Simulation summary

Cd₆BeSe₇ in R3 was studied in optPBE-vdW, where its formation energy equals -0.6 eV per atom. Within WC, Ni₂Ta in Fd-3m (remark: doubtful: it includes the strain energy of another functional's geometry) is found to have a formation energy of -0.3 eV per atom. In₄Sb₂Se₉ in Cm was studied in PET-OMAD-S+D3(BJ) (machine-learned potential), where its formation energy equals -0.4 eV per atom. Ga₆InP₄As₃ in R3m was studied in r2SCAN+rVV10 (remark: doubtful: it includes the strain energy of another functional's geometry), where its formation energy equals -0.4 eV per atom. Within revTPSS, InCu₂BSe₄ in Aem2 (remark: doubtful: it includes the strain energy of another functional's geometry) is found to have a formation energy of -0.1 eV per atom. SnPd₂SrP in I4mm was studied in r2SCAN, where its formation energy equals -0.8 eV per atom. Sn₂NiAuCu in P3m1 was studied in HSE06 (remark: doubtful: it includes the strain energy of another functional's geometry), where its formation energy equals -0.1 eV per atom. ScErP₂O₈ in I-4m2 was studied in PBEsol (remark: doubtful: the run may have ended in a false, metastable or unconverged electronic or spin state), where its formation energy equals -3.0 eV per atom. Within RPA@r2SCAN, RhYH₆ in R-3m is found to have a formation energy of -0.4 eV per atom. Within r2SCAN, Co₈Pt in I4/mmm is found to have a formation energy of 0.0 eV per atom. Within MS2, Mo₂ZrSiC₄ in P3m1 (remark: doubtful: it includes the strain energy of another functional's geometry) is found to have a formation energy of 0.2 eV per atom. Ca2BiI in P3m1 was studied in PBEsol, where its formation energy equals -1.2 eV per atom. Ag9Al5Ga in R3 was studied in HSE06, where its formation energy equals 0.0 eV per atom. Within PBEsol, BiHfSr₂O₆ in R3 is found to have a formation energy of -2.7 eV per atom. Pt2Ni3Ge4 in P3m1 was studied in r2SCAN+rVV10, where its formation energy equals -0.3 eV per atom. Ti3Zr2SSe9 in P3m1 was studied in r2SCAN+D3(BJ), where its formation energy equals -1.4 eV per atom.